DFT results

formula; space group; case; method; remark; calculated electronic band gap [eV]
Ge₇Si; P3m1, no. 156; [0001] axis strained uniaxially by -4.5%; PBE0; doubtful: the step to a band edge, which was taken from another method's bands, may not hold here; 0.39
Ag₂CuIn; Pmn2₁, no. 31; -; DFT-PBEsol; -; 0.00
WMoTe4; P-3m1; +0.8% biaxial strain in the (0001) plane; DFT (LDA); -; 0.68
O₃SbTl₃; R3m, no. 160; -; GW (G₀W₀@PBE); -; 1.75
AgMgSnZn; F4̄3m, no. 216; -; revPBE+D3(BJ); -; 0.00
NaAgCl2; P-3m1; -1.5% biaxial strain in the (0001) plane; HSE06@PBE; -; 3.12
KLuO₆Sn₂; Amm2, no. 38; pressurized to 1.5 GPa; optB88-vdW; -; 1.58
S₃TeW₂; Imm2, no. 44; -; PBE+D3(BJ); -; 0.41